Simulation summary

According to r2SCAN+rVV10, lanthanum yttrium selenide (La3YSe6) (space group R-3, rhombohedral) has a density-of-states mass of conduction electrons of 6.4 mₑ, a CB effective density of states at 300 K of 4e+20 cm⁻³, an energy distance from the lowest conduction band to the next of 0.00 eV, a m_h* of 1.6 mₑ, a DOS effective mass m*_DOS (holes) of 2.4 mₑ and an effective density of states in the valence band at 300 K of 9.2e+19 cm⁻³.

According to r2SCAN+U, Ba7 F23 Mn8 O10 V2 (space group Cmmm, orthorhombic) has a net magnetization of 0.3 μB/atom.

At the r²SCAN level, yttrium nickel gallium boride (YNi2Ga2B) (space group P4/mmm, tetragonal) shows a bulk modulus of 138 GPa.

At the r2SCAN+rVV10 level, Br4 Gd1 H2 Sc1 (space group P-6m2, hexagonal) shows a mean Gd spin magnetic moment including the spin polarization it induces of 7 μ_B.

At the r²SCAN level, intermetallic Sr5Mg (space group P4/mmm, tetragonal) shows a mean atoms-in-molecules (AIM) charge on Sr of 0.34 e and a mean atoms-in-molecules (AIM) charge on Mg of -1.71 e.

According to r²SCAN, α-thorium disilicide has a heat of formation of -0.6 eV/atom. In the lab, it shows a formation enthalpy of -42 kcal/mol, or -0.607 eV/atom (Cc (tetragonal, α), 298 K).

At the r2SCAN+U level, As1 O2 V1 (space group C2/m, monoclinic) shows a 2p-projected electron count per O site in the occupied bands of 4.9 and a centroid of the occupied O 2p PDOS (E_F = 0) of -5.43 eV.

According to r²SCAN, barium cadmium oxide (BaCdO2) (space group Pnma, orthorhombic) has a modulus of rigidity of 40.2 GPa, a Young's modulus E of 105 GPa, a Poisson coefficient of 0.31, a density ρ of 6.91 g cm⁻³, a bulk modulus of elasticity of 93.3 GPa and a universal anisotropy of 0.12.